Within r2SCAN+rVV10, ordered Cs0.5K0.5TlCl2 (space group I4mm) is found to have a net magnetic moment μ of 0.00 μB/atom.
Within r2SCAN, glaserite-type K1.5Na0.5SeO4 is found to have a net magnetic moment μ of 0.00 μB/atom.
Within r2SCAN+rVV10, CeZrSb (space group I4/mmm) is found to have a net magnetic moment μ of 0.00 μB/atom.
LiErO2 (space group P2_1/c) was studied in r2SCAN (remark: 4f moments left out), where its net magnetic moment μ equals 0.00 μB/atom.
Na3YBr6 (space group P-31c) was studied in r2SCAN+rVV10, where its net magnetic moment μ equals 0.00 μB/atom.
TaVO5 (space group P4/n) was studied in r2SCAN, where its net magnetic moment μ equals 0.00 μB/atom.
PtTh2N2 (space group P-3m1) was studied in r2SCAN, where its net magnetic moment μ equals 0.00 μB/atom.
Within r2SCAN, La4In3Te (space group Pm-3m) is found to have a net magnetic moment μ of 0.12 μB/atom.
Within BEEF-vdW, CaTbAl4 (space group R-3m) (remark: 4f moments left out) is found to have a net magnetic moment μ of 0.00 μB/atom.
Pb2TeO5 (space group C2/c) was studied in r2SCAN+rVV10, where its net magnetic moment μ equals 0.00 μB/atom.
SrMgGe (space group Pnma) was studied in r2SCAN, where its net magnetic moment μ equals 0.00 μB/atom.
Within r2SCAN, La2RuRhGe2 (space group P-4m2) is found to have a net magnetic moment μ of 0.00 μB/atom.
Within r2SCAN+rVV10, trirutile zinc antimonate is found to have a net magnetic moment μ of 0.00 μB/atom.
AcBi2O4I (space group P4/mmm) was studied in r2SCAN+D4, where its net magnetic moment μ equals 0.00 μB/atom.
rocksalt scandium phosphide was studied in r2SCAN+rVV10, where its net magnetic moment μ equals 0.00 μB/atom.
Hf3WC4 (space group Pm-3m) was studied in PBEsol, where its net magnetic moment μ equals 0.00 μB/atom.
BaPdAs (space group P213) was studied in r2SCAN, where its net magnetic moment μ equals 0.00 μB/atom.
Within r2SCAN+rVV10, beta-beryllium nitride is found to have a net magnetic moment μ of 0.00 μB/atom.
LiAlTiO4 (space group Imma) was studied in r2SCAN, where its net magnetic moment μ equals 0.00 μB/atom.
Within r2SCAN, Cs2Ge2O3 (space group I213) is found to have a net magnetic moment μ of 0.00 μB/atom.
alpha-lead orthovanadate was studied in r2SCAN+rVV10, where its net magnetic moment μ equals 0.00 μB/atom.
LaRu2Si2 (space group I4/mmm) was studied in r2SCAN, where its net magnetic moment μ equals 0.00 μB/atom.
BaSnSi3O9 (space group P-6c2) was studied in r2SCAN, where its net magnetic moment μ equals 0.00 μB/atom.
KPdGe (space group P4/nmm) was studied in r2SCAN+rVV10, where its net magnetic moment μ equals 0.00 μB/atom.